Calculated properties

tetragonal Pd2SrAs2 (I4/mmm) (crystal structure from r2SCAN) was studied in r2SCAN+SOC + Boltzmann transport with a constant mean free path (remark: the same calculation in r2SCAN missed its lab check; a component's sign depends on the scattering that is assumed), where its ordinary Hall coefficient for B ∥ a and ω_cτ ≪ 1 at 295 K (R_H < 0 for electrons) equals -0.064 ×10⁻¹⁰ m³/C, its ordinary weak-field Hall coefficient at 295 K with the field along the c axis (negative for electron-like carriers) equals -0.845 ×10⁻¹⁰ m³/C and its direction-averaged initial slope dρ_H/dB of the ordinary Hall resistivity at 295 K (negative if electron-like) equals -0.324 ×10⁻¹⁰ m³/C.
Within r²SCAN, a Co_i center in zinc-blende SiGe (F-43m) (atomically ordered alloy, global-minimum geometry for each charge state q) (remark: the spin is unsure; not checked against measurements) is found to have a triply degenerate eigenvalue of the elastic dipole tensor (q = 0, > 0 for dilatation of the crystal) of 2.3 eV.
A Ga atom (neighbours O at 1.82, 1.82, 1.85 and 1.91 Å; nearest metal In at 2.99 Å; 2.52 Å from the defect) at interstitial H (charge +1; as a hydroxyl; nearest metals Zn at 2.4 Å, Ga at 2.5 Å, Ga at 2.5 Å, In at 2.6 Å and In at 3.0 Å) in InGaZnO4 in a low-density amorphous state at 5.53 g/cm³ was studied in LAK ΔSCF on r2SCAN geometries (remark: not checked against measurements; a learned potential made the glass; without the cell's charged background, about 0.2 eV higher per unit of positive charge), where its Ga 2p BE shift vs. mean Ga BE of the defect-free film equals 0.72 eV.
gas-phase ligand exchange between Ni(TMEDA)Cl2 and SiH2Cl2 to give NiH(TMEDA)Cl and SiHCl3 (tmeda: tetramethylethylenediamine) was studied in PBE0-D3(BJ)//ωB97X-D3(BJ) (remark: not checked against measurements; a ground state's spin is unsure), where its Δ_rH(298 K) equals 75.3 kJ mol⁻¹.
Within rev-vdW-DF2, Al(C2H5)2F adsorbed on Al-terminated γ-TiAl(110) (remark: this method missed its lab check on binding energies) is found to have a harmonic-oscillator adsorption free energy at 10 Pa, 200 °C of -0.15 eV, a harmonic-oscillator adsorption free energy at 10 Pa, 300 °C of 0.15 eV and a harmonic-oscillator adsorption free energy at 10 Pa, 400 °C of 0.44 eV.
orthorhombic MgCuAl2 (Cmcm) (geometry optimized at the r²SCAN level, axis convention a < c < b) was studied in PBEsol, where its resistivity–mean free path product for transport along a, constant-λ approximation equals 11.1 ×10⁻¹⁶ Ω m², its b-axis ρ₀λ figure of merit in the constant-mean-free-path approximation equals 15.9 ×10⁻¹⁶ Ω m², its resistivity–mean free path product for transport along c, constant-λ approximation equals 10.4 ×10⁻¹⁶ Ω m² and its resistivity times electron mean free path (same λ for all states, from the directional mean of the conductivity) equals 12.0 ×10⁻¹⁶ Ω m².
Within PBEsol, Ruddlesden-Popper-type Sr2TiO4 (I4/mmm, fully optimized at zero pressure, axes referred to the Ruddlesden-Popper aristotype, a ≤ b) (remark: the same calculation in PBEsol on the r2SCAN+rVV10 structure missed its lab check) is found to have an electronic contribution to the permittivity along a of 5.13, a clamped-ion permittivity along the b axis of 5.13 and an electronic (ion-clamped) permittivity along c of 4.83.
Within LDA, wurtzite AlN with B on 8.33% of the cation sites, with the dopants confined to every second basal plane (stress-free, Al44B4N48 cell) (remark: the same calculation in r2SCAN+rVV10 missed its lab check) is found to have an ion-clamped dielectric constant perpendicular to c of 4.53 and an electronic contribution-only relative permittivity ε_∞,33, 3 ∥ c of 4.73.
hcp Ru (11-21)[1-100] symmetric tilt grain boundary containing Si (Ru-site substitution at the loosest site, GB area per solute 0.84 nm²) was studied in r²SCAN (remark: this method missed its lab check), where its solute binding energy relative to a substitutional site in bulk Ru, negative if bound equals -0.71 eV.
La-doped layered hexagonal Al0.83Sc0.17N (2.08% of cation sites, layers held flat) (cell and ions relaxed to zero stress, single Al39Sc8LaN48 SQS cell) was studied in r2SCAN+rVV10, where its volume per cation site equals 21.07 Å^3 and its ratio of the c to the a lattice parameter equals 1.259.
Within optB88-vdW//rev-vdW-DF2, the reaction Al(CH3)F* → Al(CH3)* + F* on Al/Ni-terminated NiAl(110) (remark: this method puts whole depositions too far uphill) is found to have a reaction energy at infinite separation of the adsorbed species of 0.77 eV.
Cl on Pt's site in Pt2Si (I4/mmm) was studied in r2SCAN + defect scattering theory (remark: not checked against measurements), where its Tr(Δρ_0)/(3c) (c → 0) equals 26.3 μΩ cm per at.%, its a-axis residual resistivity per atomic percent in the dilute limit equals 34.5 μΩ cm per at.% and its residual resistivity increase per at.% of defects along [001], dilute limit equals 9.88 μΩ cm per at.%.